Simulation summary

crystal  symmetry  case  method  remark  substitution energy E_sub [eV]
trigonal ordered InP0.25As0.5Sb0.25  P3m1  Se_P defect, 1 in 4  GGA-PBEsol  doubtful  -0.19